tetragonal (P42/nmc) ZrO2 with Ce on 12.5% of the cation sites, with the dopants filling adjacent cation planes in turn, normal to the polar phase's c axis, stress-free, Zr28Ce4O64 cell by HSE06 on r2SCAN+rVV10 geometries (remark: the same calculation in r2SCAN+rVV10 missed its lab check) => ΔE vs. Pca2_1 9.2 meV per formula unit
Ge(100)-(2×1) surface made up of H–Ge–Ge–OH dimers with all OH groups on one side of the row, band of the Hf-N stretch of N bonded to two C and Hf (mixed with the rock of CH3 bonded to C; rock of CH3 bonded to N; the highest in wavenumber of 3 such; one mode per cell) at the reacting site after the step O-H* + Hf(NEtMe)4 → O-Hf(NEtMe)3* + HNEtMe, cell area 1.3 nm² by r2SCAN+rVV10 (remark: not checked against measurements; this method's intensities are noisy on Si and Ge, and weak ones by twofold or more; the product may have lower forms) => infrared intensity I_⊥ (per cell, field perpendicular to the surface plane) 1.7 km/mol
gaseous RuMeCl3⁺, doublet, cation of: trichloro(methyl)ruthenium by ωB97X-D3(BJ) => Ru–C separation 1.998 angstrom, shortest Ru–Cl bond length (central atom to ligand) 2.103 angstrom, center-to-ligand d_max(Ru–Cl) 2.120 angstrom, bond angle ∠(C–Ru–Cl) 103 deg, smallest Cl–Ru–Cl bond angle 110 deg, max. bond angle Cl-Ru-Cl 118 deg
TiN (Fm-3m, No. 225), suspended 0.49 nm diameter [110]-oriented nanowire, wire stoichiometry Ti3N3, 6 atoms in the 1D unit cell, temperature 300 K, axial current flow by PBEsol on rescaled r2SCAN geometries (remark: not checked against measurements; very sensitive to the Fermi level) => ballistic conductance at E − E_F = -0.2 eV 1.51 G₀, ballistic conductance at E − E_F = -0.1 eV 1.19 G₀, ballistic conductance at E − E_F = +0.1 eV 2.21 G₀, ballistic conductance at E − E_F = +0.2 eV 2.93 G₀
step in which adsorbed MoF2 and adsorbed H react to give adsorbed MoF and adsorbed HF on Mo(110) by RPBE//rev-vdW-DF2 (remark: a lower path, on which other bonds change too, may exist) => transition-state energy relative to the separately adsorbed reactants 1.96 eV
EtCp adsorbed on Al/Co-terminated CoAl(110) by r2SCAN+rVV10//rev-vdW-DF2 (remark: the same calculation in rev-vdW-DF2 missed its lab check; the slab's lower magnetic state isn't used) => formation energy relative to CH4(g) and H2(g) 6.33 eV
adsorbate-free Mo(110) against non-crystalline Si3N4 with 4.3 NH2 and 4.3 NH per square nanometre, initial uptake of MoCl5 after the inhibitor p-toluidine (100 Pa; a layer with a one-molecule gap in each cell wherever it stays), under 10 Pa of precursor by transition-state theory on optB88-vdW//r2SCAN+rVV10 (no better than guessing on published processes) (remark: r2SCAN+rVV10 missed its lab check on sticking probabilities; first steps on ideal surfaces, not a film's selectivity; one patch of a glass that a learned potential made; the slab has a lower form; this approach missed its lab check on selectivity; uptake on Mo(110) may be too high; uptake on Si3N4 may be too high) => log10 of the relative uptake rate on Mo(110) versus Si3N4 at 250 °C 0.0, log10 of the relative uptake rate on Mo(110) versus Si3N4 at 400 °C 0.0, log10 of the relative uptake rate on Mo(110) versus Si3N4 at 550 °C 0.4
gas-phase ion-pair formation e⁻ + MoMe(CO)2 → Mo(CO)2⁺ + CH3⁻ + e⁻ by ωB97M-V//ωB97X-D3(BJ) (remark: not checked against measurements) => thermodynamic threshold (T = 0 K) 9.15 eV
hydroxylated monoclinic HfO2(001), with 7.6 bridging OH per nm², reaction O-H* + Si2Cl6 → O-Si(SiCl3)Cl2* + HCl (first ligand exchange; SiCl3 = trichlorosilyl), 1.06 nm² cell by HSE06-D3(BJ)//r2SCAN+rVV10 (remark: r2SCAN+rVV10 missed its lab check on barriers; a higher saddle may lie on the way; a lower path may exist) => activation energy from the adsorbed state 1.95 eV, transition-state energy relative to the separated reactants -0.51 eV, reverse barrier from an intermediate 1.81 eV, maximum uphill energy along the full pathway through desorption, from any state to any later one 1.95 eV
Pca21-phase Hf0.5Zr0.5O2 with tin on 6.25% of its cation sites and charge-uncompensated vacancies on 1.56% of its O sites, mechanically free, single SQS configuration Hf15Zr15Sn2O63, uniform polarization flip, spacer layers turn polar and polar layers turn into spacers by PBEsol (remark: the same calculation in r2SCAN+rVV10 missed its lab check; another path to the same state is lower; real films switch at far lower fields) => ideal coercive field from the steepest point of the switching energy profile, forward 13.9 MV/cm, ideal coercive field from the steepest point of the switching energy profile, backward 12.3 MV/cm
Ir(111) (clean surface), Cl atom (bonded to 3 Ir of the surface) of adsorbed atomic Cl, at a coverage of 0.98/nm² by RPBE ΔSCF on r2SCAN+rVV10 geometries => Cl 2p3/2 XPS peak position on a Fermi-referenced binding-energy scale calibrated with one measured line 198.92 eV
gas-phase dissociative electron attachment e⁻ + SiCl3(OSiMe3) → SiCl2(OSiMe3) + Cl⁻ by r2SCAN-D4//ωB97X-D3(BJ) (remark: not checked against measurements) => thermodynamic threshold (T = 0 K) 1.13 eV
isolated neutral C–In atom pair, lowest-energy state found, classical scattering from the repulsive branch, as a function of c.m. collision energy by scalar-relativistic CCSD(T) (remark: not checked against measurements) => σ_m at 100 eV 2.69 Å², σ_m at 300 eV 1.54 Å², σ_m at 1000 eV 0.748 Å², σ_m at 3000 eV 0.325 Å²
Σ3 (55-7)/(-1-13)[1-10] ATGB in fcc Ag by r2SCAN (remark: may depend on the cell's size) => largest interstitial void radius, measured to the nearest nucleus 2.21 angstrom
bare Ru(0001) slab, reaction [C4H9S]* + AlMe2(OiPr) → Me* + [C4H9S]AlMe(OiPr)* (AlMe2(OiPr) = isopropoxodimethylaluminium) at a full inhibitor layer of butanethiol (bound by BuSH → C4H9S* + ½ H2; 5.7 per nm²), less one molecule per cell,, supercell area 1.57 nm², p_gas = 10 Pa by transition-state theory on rev-vdW-DF2//r2SCAN+rVV10 (remark: not checked against measurements; from a constrained structure, not a true saddle; the product can fall back, so it assumes a further step that takes 1 s; the separated products may be too high; the top may be a constrained point on the way into the layer; with estimated vibrations) => log10 of the site-normalized net reaction rate in s⁻¹ at 150 °C, with competing channels neglected -4.0, log10 of the site-normalized net reaction rate in s⁻¹ at 250 °C, with competing channels neglected -6.2, log10 of the site-normalized net reaction rate in s⁻¹ at 350 °C, with competing channels neglected -7.7
gas-phase ion-pair formation e⁻ + Cu(NMe2)2 → Cu(NMe2)⁺ + NMe2⁻ + e⁻ by PBE0-D3(BJ)//ωB97X-D3(BJ) (remark: not checked against measurements; a structure keeps a stray imaginary mode) => thermodynamic threshold (T = 0 K) 8.91 eV
SnO2 (tetragonal, P42/mnm) with 3.12% S occupancy of the O site (1.7×10²¹ cm⁻³), periodic array of neutral dopants, at the undoped r2SCAN lattice, site symmetry m, no spin-orbit coupling by LAK on r2SCAN geometries (remark: not checked against measurements; another form is close in energy, and other methods may prefer it; the valence band edge is ill-defined) => calculated mean energy of the S p level in the gap (above the valence band edge) 0.31 eV, calculated bottom of the S p level in the gap (above the valence band edge) 0.28 eV, calculated top of the S p level in the gap (above the valence band edge) 0.36 eV, occupancy f of the S-p gap level 100 %, share on S of the S p level in the gap 45 %
interstitial O in a stack of orthorhombic Hf0.5Zr0.5O2 between W(001) electrodes with 6.0 more O per nm², 1.9 Å from the electrode's outer plane at interface 1, 7.5×10¹³ per cm² by r2SCAN (remark: one site in one model; the defect moves or rebonds away from this site) => Bader electron transfer from the defect to the electrode -1.02, length of the shortest bond formed by the O atom, with Zr 2.04 angstrom, oxygen Bader charge -1.28 e
bare Rh(111), Cl atom (in ClIn; bonded to In) of reacted InCl3 (split into ClIn (on Rh) and 2 × Cl (on Rh)), coverage 1.01 per nm² by r2SCAN ΔSCF on r2SCAN+rVV10 geometries (remark: not checked against measurements; other products may be lower) => Cl 2p3/2 XPS shift due to initial-state effects, relative to In-bound Cl in InCl3 vapor, after adding the work function of the surface without adsorbate -0.68 eV
[MoO2Cl2(H2O)2] dissolved in water, S = 0 state in a distorted octahedral environment by ωB97M-V/SMD//B3LYP-D4 with no outer waters => Mo IAO atomic charge 1.65 e, mean IAO charge of the coordinated chlorine atoms -0.45 e, average intrinsic atomic orbital (IAO) charge per coordinated water molecule 0.12 e, average partial charge on an oxo oxygen atom from intrinsic atomic orbital analysis -0.49 e, IAO partial charge of the most positively charged hydrogen atom 0.435 e
the reaction Sc(C2H5)I2* → Sc(C2H4)I2* + H* on Al/Sc-terminated Al3Sc(111) by RPBE//rev-vdW-DF2 (remark: the barrier may be too low, as DFT didn't follow the whole path) => activation energy from the adsorbed reactant 0.81 eV
decomposition of surface-bound SiCH3 to surface-bound CH3 and silicon adatom on Co(0001) by harmonic transition-state theory on optB88-vdW//rev-vdW-DF2 (remark: the same calculation in rev-vdW-DF2 missed its lab check on barriers) => log10(k_f/s⁻¹) at 200 °C -1.4, log10(k_f/s⁻¹) at 300 °C 1.0, log10(k_f/s⁻¹) at 400 °C 2.7, log10 of the reverse reaction rate per site in s⁻¹ at unit coverages and 300 °C 6.7
beta-Si3N4 (P63/m, No. 176), C_Si–C_N center, q = -3, point group C1 by PBEsol at r2SCAN's lattice (remark: further local modes may be missing) => C-C bond distance at the defect site 1.377 angstrom
bixbyite In2O3, F_i–F_O center, q = +1, S = 1/2, approximately C1 symmetry by PBEsol on HSE06 geometries => total fluorine spin population 0.03 electrons, total indium spin population 0.00 electrons, total oxygen spin population 0.97 electrons
step in which adsorbed CH2CH and adsorbed O react to give adsorbed C2H2 and adsorbed OH on Ni(111) by optB88-vdW//rev-vdW-DF2 (remark: the same calculation in rev-vdW-DF2 missed its lab check) => transition-state energy relative to the separately adsorbed reactants 1.08 eV
wz-Al0.75Sc0.25N containing substitutional C and O at anion-site fractions of 2.08% and 2.08%, respectively, fully relaxed, single Al36Sc12CN46O SQS, single domain by r2SCAN (remark: not checked against measurements) => e33 2.30 C m⁻², e31 -0.72 C m⁻², e15 -0.24 C m⁻², e31,f -1.90 C m⁻²
gaseous PMe2(NEt2)⁺, doublet, cation of: (diethylamino)dimethylphosphine by ωB97X-D3(BJ) => stockholder (Hirshfeld) charge on P 0.39 e, charge per CH3 ligand (Hirshfeld) 0.13 e, Hirshfeld charge on the NEt2 ligand 0.34 e, Hirshfeld N_α − N_β for the P atom 0.49, Hirshfeld spin population per CH3 ligand 0.07, Hirshfeld spin population of the diethylamido group 0.36
a-InGaZnO4 (cooling rate 3 K/ps), O atom (bonded to 2 Ga and 1 Zn; 2.81 Å from the defect) at an O vacancy holding two H (charge +2; as one H on metal and a hydroxyl; the missing O was bonded to 1 In, 1 Ga and 2 Zn; nearest metals Ga at 1.9 Å, Zn at 2.1 Å, Zn at 2.5 Å, In at 2.6 Å and Ga at 3.5 Å) by HSE06 on r2SCAN geometries (remark: such values missed their lab check; a learned potential made the glass; includes a lasting rearrangement of the glass) => C_Q (e²qQ/h) of ¹⁷O 4.18 MHz
zinc-blende ZnSe, Ag_Zn defect, under the most favourable growth conditions for the dopant, Δμ_Ag = -0.18 eV and Δμ_Zn = -1.66 eV relative to the elemental phases by r2SCAN with HSE06 band edges (remark: not checked against measurements) => E_form at the VBM (q = -1) 1.52 eV, E_form (E_F at midgap) 0.31 eV
zinc-blende InP (F-43m, No. 216), Na_In defect by HSE06 => no-phonon line energy for electron trapping by the defect in charge state -1 0.88 eV, Franck-Condon shift d_FC for capture of an electron by a center of charge -1 0.25 eV, mean energy of the phonons coupled to electron capture by a center of charge -1 20 meV, lower limit on the Huang–Rhys factor for electron capture by a center of charge -1 12.7, classical barrier for nonradiative electron capture in the -1 charge state 0.39 eV, peak photon energy emitted if electron capture by the -1 charge state is radiative 0.63 eV
N-doped monoclinic Hf0.5Zr0.5O2 (P21/c) with N on 9.38% of anion sites and charge-compensating vacancies on 4.69% of O sites, unstressed, disorder represented by a single Hf16Zr16O55N6 quasirandom cell by HSE06 on r2SCAN+rVV10 geometries (remark: not checked against measurements; a more distorted form of the stress-free polar phase is lower) => ΔE vs. Pca2_1 -87.5 meV per formula unit
one gallium atom on a suspended hexagonal BN single layer with one boron monovacancy by RPBE on r2SCAN+rVV10 geometries (remark: the same calculation in r2SCAN+rVV10 missed its lab check) => depth of the deepest binding site below the free-atom energy (positive if bound) 7.73 eV, transition-state energy for penetration relative to the free atom -7.01 eV, energy of the most strongly bound site measured from the adatom state on the pristine sheet -7.81 eV, energy relative to an adatom on the pristine sheet at the transition state for passing through -7.09 eV